Simulation summary

DFT-LDA run on half-Heusler LuPtBi in F4̄3m, cubic finished: electronic DOS in a window of about ±0.2 eV centered on the Fermi energy = 0.051 states/eV per atom
GGA-PBEsol run on MgSnSbBi in R3m finished: electronic DOS in a window of about ±0.2 eV centered on the Fermi energy = 0.258 states/eV per atom, average Fermi velocity = 3.869 10⁵ m/s, modulus of rigidity (Hill average) = 7.83 GPa, Hill-averaged Young's modulus = 21.76 GPa, C11 = 50.87 GPa, C12 = 37.18 GPa
LDA (VWN) run on Ti₃Mo₂ in R3̄m, rhombohedral, +2% biaxial strain in the (0001) plane, other dimensions held finished: electronic DOS in a window of about ±0.2 eV centered on the Fermi energy = 1.319 states/eV per atom
HSE12s run on Ga₃Al₂N₂Sb₃ in R3m, rhombohedral finished: electronic DOS in a window of about ±0.2 eV centered on the Fermi energy = 0.157 states/eV per atom
rSCAN run on RuRhGa2 in P4/mmm, on the lattice of RuRhAl2 finished: electronic DOS in a window of about ±0.2 eV centered on the Fermi energy = 0.288 states/eV per atom, average Fermi velocity = 7.345 10⁵ m/s
DFT-LDA run on Mn3Zn2Al in Cmmm finished: electronic DOS in a window of about ±0.2 eV centered on the Fermi energy = 0.704 states/eV per atom, electron spin polarization in an energy window around EF = -33.94 %, largest local magnetic moment (spin contribution) = 2.685 μ_B
r²SCAN run on Ba₂Au₂SnSbGe₄ in Amm2, orthorhombic finished: electronic DOS in a window of about ±0.2 eV centered on the Fermi energy = 0.288 states/eV per atom
WC run on SrAl₅ in F4̄3m, cubic, on the lattice of SrMg5 (remark: doubtful) finished: electronic DOS in a window of about ±0.2 eV centered on the Fermi energy = 0.600 states/eV per atom
GGA-PBEsol run on La₂LiCuSi₂ in P6̄m2, hexagonal finished: electronic DOS in a window of about ±0.2 eV centered on the Fermi energy = 0.216 states/eV per atom, modulus of rigidity (Hill average) = 46.28 GPa, Hill-averaged Young's modulus = 114.7 GPa, C11 = 145.8 GPa, C12 = 39.36 GPa, C13 = 49.46 GPa
r2SCAN+D3(BJ)+SOC run on InGa3AsSb3 in R3m finished: electronic DOS in a window of about ±0.2 eV centered on the Fermi energy = 0.031 states/eV per atom
DFT-LDA run on PdAu₂AgIn in P3m1, trigonal finished: electronic DOS in a window of about ±0.2 eV centered on the Fermi energy = 0.348 states/eV per atom
HSE run on NbMoCN in R3m, rhombohedral, on the lattice of NbZrCN finished: electronic DOS in a window of about ±0.2 eV centered on the Fermi energy = 0.321 states/eV per atom, average Fermi velocity = 6.031 10⁵ m/s
HSE run on SrPd2GeP in I4mm finished: electronic DOS in a window of about ±0.2 eV centered on the Fermi energy = 0.325 states/eV per atom
vdW-DF-cx run on Ba₂SrCaCu in P4/mmm, tetragonal finished: electronic DOS in a window of about ±0.2 eV centered on the Fermi energy = 0.777 states/eV per atom
DFT-LDA run on IrNiCu in I4mm, on the lattice of CoNiCu finished: electronic DOS in a window of about ±0.2 eV centered on the Fermi energy = 1.099 states/eV per atom, average Fermi velocity = 2.988 10⁵ m/s
DFT-LDA run on 2H-NbS2 in P63/mmc, +6.75% shear strain between [1-100] and [0001] finished: electronic DOS in a window of about ±0.2 eV centered on the Fermi energy = 0.854 states/eV per atom, energy relative to the unstrained structure = 5.463 meV per atom, shear stress = 1.353 GPa
HSE run on TiW in P4/nmm finished: electronic DOS in a window of about ±0.2 eV centered on the Fermi energy = 0.953 states/eV per atom, average Fermi velocity = 3.912 10⁵ m/s
r²SCAN run on vanadium dioxide(R), -0.75% biaxial strain in the (110) plane finished: electronic DOS in a window of about ±0.2 eV centered on the Fermi energy = 0.440 states/eV per atom, electron spin polarization in an energy window around EF = 100 %, largest local magnetic moment (spin contribution) = 0.960 μ_B, energy relative to the unstrained structure = 2.184 meV per atom, mean in-plane stress σ∥ (positive = tensile) = -4.911 GPa
GGA-PBEsol run on LaAuSeTe in R3̄m, rhombohedral, on the lattice of LaAgSeTe finished: electronic DOS in a window of about ±0.2 eV centered on the Fermi energy = 0.053 states/eV per atom
GAM run on Ta₂NbIr in Ama2, orthorhombic finished: electronic DOS in a window of about ±0.2 eV centered on the Fermi energy = 0.510 states/eV per atom
r2SCAN+D3(BJ)+SOC run on ZrTi₂AgN in P4/mmm, tetragonal, +2% uniaxial strain along [110], other dimensions held finished: electronic DOS in a window of about ±0.2 eV centered on the Fermi energy = 0.787 states/eV per atom, energy relative to the unstrained structure = 5.414 meV per atom, uniaxial stress σ (positive in tension) = 5.725 GPa
r2SCAN+rVV10 run on Sc₃S₂ in R3̄m, rhombohedral, +6.75% shear strain between [11-20] and [0001] finished: electronic DOS in a window of about ±0.2 eV centered on the Fermi energy = 0.865 states/eV per atom
LAK run on TiAl2Si2 in P-3m1 finished: electronic DOS in a window of about ±0.2 eV centered on the Fermi energy = 0.283 states/eV per atom
DFT-LDA run on PtAg₅ in Cmmm, orthorhombic finished: electronic DOS in a window of about ±0.2 eV centered on the Fermi energy = 0.279 states/eV per atom
r²SCAN run on dhcp palladium (remark: doubtful) finished: electronic DOS in a window of about ±0.2 eV centered on the Fermi energy = 2.108 states/eV per atom
DFT-LDA run on MoCu₂Al in P2/m, monoclinic, on the lattice of TiCu2Al finished: electronic DOS in a window of about ±0.2 eV centered on the Fermi energy = 0.536 states/eV per atom
GGA-PBEsol run on Ru₂PtCu₂Al₃ in Cmm2, orthorhombic finished: electronic DOS in a window of about ±0.2 eV centered on the Fermi energy = 0.613 states/eV per atom
OFR2 run on BaCd₅ in P6/mmm, hexagonal, on the lattice of BaAg5 (remark: doubtful) finished: electronic DOS in a window of about ±0.2 eV centered on the Fermi energy = 0.357 states/eV per atom
DFT-LDA run on ZnPbPAs in R3m, rhombohedral finished: electronic DOS in a window of about ±0.2 eV centered on the Fermi energy = 0.079 states/eV per atom
r²SCAN run on Cu₅Sn in R32, rhombohedral finished: electronic DOS in a window of about ±0.2 eV centered on the Fermi energy = 0.275 states/eV per atom
WC run on MgSc₂Zr in P4mm, tetragonal finished: electronic DOS in a window of about ±0.2 eV centered on the Fermi energy = 1.209 states/eV per atom, average Fermi velocity = 2.073 10⁵ m/s
HSE run on SrPdAuSi₂ in I4̄m2, tetragonal, +1.2% uniaxial strain along [110] finished: electronic DOS in a window of about ±0.2 eV centered on the Fermi energy = 0.338 states/eV per atom